Calculated properties

Compound; Space group; Method; ⟨ħω_p⟩ [eV]
palladium hydride (Pd3H4); R-3m, #166; r2SCAN+rVV10, from the Fermi surface; 6.64
C15 Pt2La; -; r2SCAN, from the Fermi surface; 3.14
niobium(IV) telluride; Fd-3m, #227; r2SCAN+rVV10, from the Fermi surface; 2.91
TaNbTe4; P2/m; r2SCAN+rVV10, from the Fermi surface; 3.57
Th-Pd compound ThPd; Pnma, #62; r2SCAN, from the Fermi surface; 3.51
parkerite-type Bi2Rh3S2; -; r2SCAN, from the Fermi surface; 2.48
palladium zinc selenide (Pd5ZnSe); P4/mmm, #123; r2SCAN+rVV10, from the Fermi surface; 2.98
Sc-Co-In compound Sc2Co2In; P4/mbm, #127; r2SCAN, from the Fermi surface; 3.02